DFT results

Formula; Space group; Functional; Remark; Mean electron effective mass [m_e]
Pb2HfTiO6; P4mm; LDA; doubtful; 0.77
La2 O7 Ti1 Zr1; #36; LDA; -; 1.88